First-principles data

## BeLiSb (#36)
r2SCAN results
lattice constant a: 4.162 Å
lattice constant b: 7.211 Å
lattice constant c: 6.769 Å

## GaInLa₃Ni₄ (#8)
PET-OMat-S (machine-learned potential) results
energy of formation: -0.4 eV per atom